We ran r²SCAN on S in an interstitial position (Sᵢ) in TiSi₂ (space group Fddd, orthorhombic) (S on the Si site with the host atom pushed off it, p(S₂) = 1 bar, assuming no compound formation) (remark: not checked against measurements) and found that its log10 of the solubility in S atoms per host atom (100 °C) is -27.3, its log10 of the solubility in S atoms per host atom (400 °C) is -17.3 and its log10 of the solubility in S atoms per host atom (800 °C) is -12.6.
We ran PBEsol on rescaled r2SCAN geometries on S in an interstitial position (Sᵢ) in CuAl₂ (space group I4/mcm, tetragonal) (at 1 bar S₂, assuming no compound formation) (remark: not checked against measurements; beyond the dilute limit, so only a formal value) and found that its log10 of the solubility in S atoms per host atom (100 °C) is -1.2.
We ran r²SCAN on S in an interstitial position (Sᵢ) in Pd (space group Fm-3m, cubic) (at 1 bar S₂, assuming no compound formation) (remark: not checked against measurements; run without spin, though r2SCAN would give the crystal moments) and found that its log10 of the solubility in S atoms per host atom (800 °C) is -3.1.
When S in an interstitial position (Sᵢ) in Cu (space group Fm-3m, cubic) (in 1 bar H₂S + 1 bar H₂, provided no compound precipitates) is calculated with r²SCAN (remark: not checked against measurements), the log10 of the solubility in S atoms per host atom (100 °C) is -41.3, the log10 of the solubility in S atoms per host atom (400 °C) is -24.0 and the log10 of the solubility in S atoms per host atom (800 °C) is -15.8.
When interstitial S in RuAl (space group Pm-3m) (under 1 bar each of H2S and H2, if no compound forms) is calculated with PBEsol on rescaled r2SCAN geometries (remark: not checked against measurements), the log10 of the solubility in S atoms per host atom (100 °C) is -40.9, the log10 of the solubility in S atoms per host atom (400 °C) is -24.0 and the log10 of the solubility in S atoms per host atom (800 °C) is -16.0.